Calculated properties

PBEsol+DMFT gives AuCrS2 in R-3m (-2% biaxial strain in the (10-10) plane) a largest persistent d-electron local moment in the paramagnet of 3.099 μB and a largest unscreened (instantaneous) d-shell local moment of 3.309 μB.

PBEsol+DMFT gives NbHf2C3 in C2/m a largest persistent d-electron local moment in the paramagnet of 0.074 μB, a largest unscreened (instantaneous) d-shell local moment of 1.648 μB and a quasiparticle mass enhancement 1/Z of 1.034.